| Crystal | Case | Method | Remark | Result |
|---|---|---|---|---|
| Ru(dmbd)(CO)₂* on a-HfO₂ (6.7 OH per nm²), formed via Ru(dmbd)(CO)₃ → Ru(dmbd)(CO)₂* + CO | reaction Ru(dmbd)(CO)2* + H2 → Ru(dmbd)(CO)(H2)* + CO, 1.19 nm² surface unit cell, gas-phase pressure of 10 Pa | transition-state theory on ωB97M-V//r2SCAN+rVV10 | not checked against measurements; one patch of a glass that a learned potential made; the ligand could probably leave far faster unaided; the precursor's own reaction is doubtful; with estimated vibrations | log10 of the net rate per site in s⁻¹, ignoring competing reactions (150 °C) -14.0; log10 of the net rate per site in s⁻¹, ignoring competing reactions (250 °C) -10.5; log10 of the net rate per site in s⁻¹, ignoring competing reactions (350 °C) -8.1; log10 of the net rate per site in s⁻¹, ignoring competing reactions (450 °C) -6.3 |
| bare Cu(111) | reaction HfCl4 → HfCl3* + Cl* at a full inhibitor layer of butanoic acid (bound by nPrCOOH → C4H7O2* + ½ H2; 6.1 per nm²), less one molecule per cell,, 1.48 nm² cell, gas at 10 Pa | transition-state theory on rev-vdW-DF2//r2SCAN+rVV10 | not checked against measurements; from a constrained structure, not a true saddle; the inhibitors move aside, over an unknown barrier; the top may be a constrained point on the way into the layer; with estimated vibrations | log10 of the net rate per site in s⁻¹, ignoring competing reactions (150 °C) -9.5; log10 of the net rate per site in s⁻¹, ignoring competing reactions (250 °C) -7.8; log10 of the net rate per site in s⁻¹, ignoring competing reactions (350 °C) -6.6 |
| clean W(110) surface | reaction [C6H6N]* + HfCp2Me2 → Me* + [C6H6N]Hf(C5H5)2Me* (HfCp2Me2 = bis(cyclopentadienyl)dimethylhafnium) at a full inhibitor layer of aniline (bound by aniline → C6H6N* + ½ H2; 2.7 per nm²), 1.48 nm² surface unit cell, gas-phase pressure of 10 Pa | transition-state theory on optB88-vdW//r2SCAN+rVV10 | not checked against measurements; from a constrained structure, not a true saddle; its electronic state is in doubt; the product can fall back, so it assumes a further step that takes 1 s; with estimated vibrations | log10 of the net rate per site in s⁻¹, ignoring competing reactions (150 °C) -2.3; log10 of the net rate per site in s⁻¹, ignoring competing reactions (250 °C) -5.1; log10 of the net rate per site in s⁻¹, ignoring competing reactions (350 °C) -7.0 |
| amorphous SiO2 with 4.1 OH per nm² | reaction O-H* + Ir(MeCp)(chd) → O-Ir(chd)* + MeCpH (Ir(MeCp)(chd) = (1,3-cyclohexadiene)(methylcyclopentadienyl)iridium), 1.45 nm² cell, gas at 10 Pa | transition-state theory on rev-vdW-DF2//r2SCAN+rVV10 | this method missed its lab check on sticking probabilities; a lower path may exist; one patch of a glass that a learned potential made; the slab has a lower form | log10 of the net rate per site in s⁻¹, ignoring competing reactions (150 °C) -9.6; log10 of the net rate per site in s⁻¹, ignoring competing reactions (250 °C) -7.9; log10 of the net rate per site in s⁻¹, ignoring competing reactions (350 °C) -6.8; log10 of the net rate per site in s⁻¹, ignoring competing reactions (450 °C) -5.9 |
| TiN(100) (clean surface) | reaction LaCp3 → La(C5H5)2* + C5H5* (LaCp3 = tris(cyclopentadienyl)lanthanum) at a full inhibitor layer of butanethiol (bound by BuSH → C4H9S* + ½ H2; 5.6 per nm²), 1.78 nm² surface unit cell, gas-phase pressure of 10 Pa | transition-state theory on optB88-vdW//r2SCAN+rVV10 | not checked against measurements; a surface atom is drawn up, over an unknown barrier; from a constrained structure, not a true saddle; its electronic state is in doubt; the final products' energy is unknown; the inhibitors move aside, over an unknown barrier; the reference layer relaxed to a lower form; the top may be a constrained point on the way into the layer; with estimated vibrations | log10 of the net rate per site in s⁻¹, ignoring competing reactions (150 °C) -95.5; log10 of the net rate per site in s⁻¹, ignoring competing reactions (250 °C) -77.5; log10 of the net rate per site in s⁻¹, ignoring competing reactions (350 °C) -65.2 |
| clean Ru(0001) surface | reaction Ru(tmm)(CO)3 → C7H5O3Ru* + H* (by C-H scission; Ru(tmm)(CO)3 = tricarbonyl(trimethylenemethane)ruthenium) at a full inhibitor layer of acetone (bound by acetone → C3H5O* + ½ H2; 4.4 per nm²), 1.57 nm² surface unit cell, gas-phase pressure of 10 Pa | transition-state theory on rev-vdW-DF2//r2SCAN+rVV10 | not checked against measurements; an unconfirmed saddle; assumes that the H is carried off; no path to this product was searched; the inhibitors move aside, over an unknown barrier; with estimated vibrations | log10 of the net rate per site in s⁻¹, ignoring competing reactions (150 °C) -10.6; log10 of the net rate per site in s⁻¹, ignoring competing reactions (250 °C) -8.9; log10 of the net rate per site in s⁻¹, ignoring competing reactions (350 °C) -7.6 |
| bare cubic TaN(100), distorted | reaction Hf(NEtMe)4 → C12H31HfN4* + H* (by C-H scission, on the surface's metal atoms; Hf(NEtMe)4 = tetrakis(ethylmethylamido)hafnium), 1.54 nm² cell, gas at 10 Pa | transition-state theory on optB88-vdW//r2SCAN+rVV10 | r2SCAN+rVV10 missed its lab check on sticking probabilities; a structure isn't fully relaxed; its electronic state is in doubt; the ideal slab's distortion is peculiar to this cell; with estimated vibrations | log10 of the net rate per site in s⁻¹, ignoring competing reactions (150 °C) 1.0; log10 of the net rate per site in s⁻¹, ignoring competing reactions (250 °C) 3.2; log10 of the net rate per site in s⁻¹, ignoring competing reactions (350 °C) 4.0; log10 of the net rate per site in s⁻¹, ignoring competing reactions (450 °C) 4.0 |